Task: estimate the PET-OMat-S+D3(BJ) (machine-learned potential) result for tin dioxide (P4_2/nmc, No. 137) (remark: doubtful: the cell is unstable against strain in DFT).
Answer: elastic constant C11 247.2 GPa, elastic constant C12 238.0 GPa, elastic constant C13 71.31 GPa, elastic constant C33 182.7 GPa and elastic constant C44 -16.10 GPa

Q: What does SevenNet-l3i5 (machine-learned potential) give for MoCo2Al (P4/mmm, No. 123) (at the lattice parameters of TiCo2Al)?
A: The elastic constant C11 is 306.3 GPa, the elastic constant C12 is 161.0 GPa, the elastic constant C13 is 240.6 GPa, the elastic constant C33 is 239.5 GPa and the elastic constant C44 is 91.42 GPa.

Q: What does PET-MAD-S 1.6 (machine-learned potential) give for PtCu3Al4 (P4/mmm)?
A: The elastic constant C11 is 120.4 GPa, the elastic constant C12 is 127.8 GPa, the elastic constant C13 is 117.6 GPa, the elastic constant C33 is 184.4 GPa and the elastic constant C44 is 89.69 GPa.

Task: estimate the EAM (force field) result for PtNiCu3 (P3m1, No. 156).
Answer: elastic constant C11 101.8 GPa, elastic constant C12 140.3 GPa, elastic constant C13 67.69 GPa, elastic constant C33 184.5 GPa and elastic constant C44 18.54 GPa

Task: estimate the PET-OMat-S (machine-learned potential) result for FeNiSbI (P3m1, No. 156) (remark: doubtful: it relaxed to a cell whose proportions differ from the given one's by over 8%).
Answer: elastic constant C11 51.98 GPa, elastic constant C12 46.76 GPa, elastic constant C13 25.02 GPa, elastic constant C33 55.31 GPa and elastic constant C44 -9.68 GPa

Q: What does DFT (LDA) give for carbon (R-3m, No. 166) (R-3m configuration 2 prior to optimization)?
A: The elastic constant C11 is 1114 GPa, the elastic constant C12 is 211.6 GPa, the elastic constant C13 is -5.32 GPa, the elastic constant C33 is 43.59 GPa, the elastic constant C44 is -28.80 GPa and the energy relative to the R-3m (form 1) structure is 5.76 meV/atom.

Task: estimate the GFN1-xTB (tight binding) result for NaCl-type indium arsenide.
Answer: elastic constant C11 297.6 GPa, elastic constant C12 -8.86 GPa and elastic constant C44 -5.80 GPa

Task: estimate the MACE-MPA-0 (machine-learned potential) result for KPrH2 (P-3m1, No. 164).
Answer: elastic constant C11 45.88 GPa, elastic constant C12 11.28 GPa, elastic constant C13 -10.76 GPa, elastic constant C33 18.42 GPa and elastic constant C44 -1.33 GPa

Task: estimate the PET-OMAD-S (machine-learned potential) result for InGa3B2N6 (P3m1, No. 156).
Answer: elastic constant C11 142.8 GPa, elastic constant C12 303.8 GPa, elastic constant C13 104.3 GPa, elastic constant C33 517.0 GPa and elastic constant C44 79.42 GPa

Q: What does PET-MAD-S 1.6 (machine-learned potential) give for sodium (P6_3/mmc, No. 194)?
A: The elastic constant C11 is 7.50 GPa, the elastic constant C12 is 10.05 GPa, the elastic constant C13 is 3.38 GPa, the elastic constant C33 is 14.43 GPa and the elastic constant C44 is 1.46 GPa.

Q: What does PET-OMat-S (machine-learned potential) give for PbZnSeTe (P3m1)?
A: The elastic constant C11 is 46.08 GPa, the elastic constant C12 is 22.35 GPa, the elastic constant C13 is 23.36 GPa, the elastic constant C33 is 48.21 GPa and the elastic constant C44 is -4.39 GPa.

Task: estimate the PET-OMAD-S (machine-learned potential) result for Cs2NaInI6 (P4/mmm, No. 123).
Answer: elastic constant C11 30.90 GPa, elastic constant C12 5.54 GPa, elastic constant C13 4.10 GPa, elastic constant C33 15.90 GPa and elastic constant C44 -13.09 GPa

Task: estimate the PET-OMat-S (machine-learned potential) result for Au3Ga (Pm-3m).
Answer: elastic constant C11 109.0 GPa, elastic constant C12 110.2 GPa and elastic constant C44 -6.71 GPa

Task: estimate the PET-OMat-S (machine-learned potential) result for MgPbSe2 (P3m1, No. 156) (remark: doubtful: the cell is unstable against strain in DFT).
Answer: elastic constant C11 43.38 GPa, elastic constant C12 24.01 GPa, elastic constant C13 26.21 GPa, elastic constant C33 51.05 GPa and elastic constant C44 -5.38 GPa

Q: What does MACE-MPA-0 (machine-learned potential) give for ScBN2 (R3m, No. 160)?
A: The elastic constant C11 is 36.12 GPa, the elastic constant C12 is 296.9 GPa, the elastic constant C13 is 149.9 GPa, the elastic constant C33 is 416.4 GPa and the elastic constant C44 is -140.9 GPa.

Task: estimate the PET-MAD-S 1.6 (machine-learned potential) result for K4Cd2CS2 (P4/mmm, No. 123).
Answer: elastic constant C11 31.82 GPa, elastic constant C12 16.50 GPa, elastic constant C13 14.03 GPa, elastic constant C33 38.78 GPa and elastic constant C44 4.03 GPa

Q: What does PET-MAD-S 1.6 (machine-learned potential) give for PbSnPBi (R3m, No. 160) (remark: doubtful: it relaxed to a cell whose proportions differ from the given one's by over 8%)?
A: The elastic constant C11 is 34.52 GPa, the elastic constant C12 is 45.74 GPa, the elastic constant C13 is 24.23 GPa, the elastic constant C33 is 23.93 GPa and the elastic constant C44 is 4.54 GPa.

Q: What does PET-OMat-S (machine-learned potential) give for AgCuIn4 (I422, No. 97)?
A: The elastic constant C11 is 64.35 GPa, the elastic constant C12 is 41.78 GPa, the elastic constant C13 is 49.37 GPa, the elastic constant C33 is 68.70 GPa and the elastic constant C44 is -3.92 GPa.

Q: What does DFT-PBE give for δ-zirconium dihydride (remark: doubtful: the cell is unstable against strain in DFT)?
A: The elastic constant C11 is 92.59 GPa, the elastic constant C12 is 156.8 GPa and the elastic constant C44 is -30.94 GPa.

Task: estimate the MACE-MPA-0 (machine-learned potential) result for Ti4IrPd3 (P4/mmm, No. 123).
Answer: elastic constant C11 187.2 GPa, elastic constant C12 200.9 GPa, elastic constant C13 114.8 GPa, elastic constant C33 247.9 GPa and elastic constant C44 43.76 GPa

Q: What does SevenNet-0 (machine-learned potential) give for Na2LiFeF6 (P-3m1)?
A: The elastic constant C11 is 28.38 GPa, the elastic constant C12 is -3.96 GPa, the elastic constant C13 is -5.64 GPa, the elastic constant C33 is 85.36 GPa and the elastic constant C44 is -12.34 GPa.

Task: estimate the SevenNet-0 (machine-learned potential) result for NdY2O4Cl (P4/mmm, No. 123).
Answer: elastic constant C11 149.2 GPa, elastic constant C12 59.97 GPa, elastic constant C13 21.21 GPa, elastic constant C33 91.93 GPa and elastic constant C44 -30.01 GPa

Q: What does CHGNet 0.3.0 (machine-learned potential) give for RuSi2 (Fm-3m) (on the lattice of CoSi2)?
A: The elastic constant C11 is 11.51 GPa, the elastic constant C12 is 140.7 GPa and the elastic constant C44 is -364.9 GPa.

Q: What does PET-OMat-S (machine-learned potential) give for AuCu2Sn (P-6m2)?
A: The elastic constant C11 is 99.11 GPa, the elastic constant C12 is 100.6 GPa, the elastic constant C13 is 75.25 GPa, the elastic constant C33 is 134.6 GPa and the elastic constant C44 is 27.40 GPa.